Simulation summary

Calculations on Sr3Pd2Zn9 (Immm) with r²SCAN yield a plasma frequency of 4.35 eV, a v_F,rms of 5.59 ×10⁵ m/s, a ρλ of 15.7 ×10⁻¹⁶ Ω m², a ħω_p,min of 3.64 eV, a maximum plasma frequency of 5.14 eV and a product of resistivity and electron mean free path along the most favourable axis of 11.2 ×10⁻¹⁶ Ω m².

Calculations on PuTlLiCl6 (P-31c) with r²SCAN+U yield a V_zz(Li) of 0.008 ×10²¹ V/m², an EFG asymmetry parameter η at the Li site of 0.89, a Li quadrupolar coupling magnitude of 0.0074 MHz, a highest-frequency Li NQR line of 0.0042 MHz, a V_zz(Tl) of -3.78 ×10²¹ V/m² and an EFG asymmetry parameter η at the Tl site of 0.24.

With r²SCAN, we obtain for Ca2CuZn4Ga3 (P-4m2) an average atomic basin volume of calcium from Bader analysis of 14.3 Å3, an average atomic basin volume of copper from Bader analysis of 17.7 Å3, an average atomic basin volume of zinc from Bader analysis of 18.4 Å3 and an average atomic basin volume of gallium from Bader analysis of 21.4 Å3.

With r²SCAN, we obtain for Ni21Mg2B6 (Fm-3m) an average volume per atom of 9.8 Å³ per atom.

Calculations on AlCoPu (Amm2) with r²SCAN yield a N(E_F) with SOC of 0.76 per eV per atom.

With r²SCAN+rVV10, we obtain for InZr2S4 (P2/m) a lightness (L*) of 61, a CIE a* of -2, a b* coordinate in CIELAB colour space of -11 and a C* (CIELAB color) of 11.

Calculations on Ru4YSb12 (Im-3) with r²SCAN yield a nearest-neighbour bond length d(Ru–Sb) of 2.62 angstrom and a nearest-neighbour bond length d(Y–Sb) of 3.49 angstrom.

Calculations on AgRbCs2Cl5 (Cmc2_1) with r²SCAN+rVV10 yield an Ag 4d projected DOS at the Fermi level (states/eV per Ag atom) of 0.98 and a Cl 3p projected DOS at the Fermi level (states/eV per Cl atom) of 0.42.